DFT (r2SCAN) run on rutile SnO2 in P42/mnm, Ir-for-Sn substitution, total magnetic moment 1 μB for q = +2 and 2 μB for q = +1 (remark: one charge would lose its carrier to a band; from an extrapolated curve; such barriers missed their lab check, and real ones can be far lower) finished: Marcus capture barrier (electron capture at charge +2) = 0.82 eV, Marcus capture barrier (hole capture at charge +1) = 0.26 eV
HISS run on monoclinic HfO2, Ca-for-Hf substitution adjacent to a F interstitial defect, μ_tot(q = -2) = 1 μB, μ_tot(q = -3) = 0 μB, q = -3 in a metastable atomic configuration (remark: one charge is never the lowest (negative U); the host also self-traps holes; such barriers missed their lab check, and real ones can be far lower) finished: Marcus capture barrier (hole capture at charge -3) = 0.17 eV
HISS run on diamond cubic Si, Se on a lattice site adjacent to Te on a lattice site, total magnetic moment 1 μB for q = +1 and 0 μB for q = 0 (remark: depends on the cell's size; such barriers missed their lab check, and real ones can be far lower) finished: Marcus capture barrier (electron capture at charge +1) = 0.12 eV
hybrid DFT (HSE06) run on bixbyite In2O3 in Ia-3, Se on O's site, net spin 1 μB at charge +3 and 0 μB at charge +2, in a metastable form at charge +3 (remark: it has rearranged away from the named sites; one charge is never the lowest (negative U); such barriers missed their lab check, and real ones can be far lower) finished: Marcus capture barrier (electron capture at charge +3) = 0.98 eV
DD-r2SCAN run on wurtzite ZnO in P63mc, As on O's site, net spin 1 μB at charge +2 and 2 μB at charge +1, in a metastable form at charge +2 (remark: one charge is never the lowest (negative U); a lower electronic state was found; such barriers missed their lab check, and real ones can be far lower) finished: Marcus capture barrier (electron capture at charge +2) = 1.51 eV, classical capture barrier from the configuration-coordinate curves (hole capture at charge +1) = 0.01 eV, Marcus capture barrier (hole capture at charge +1) = 0.00 eV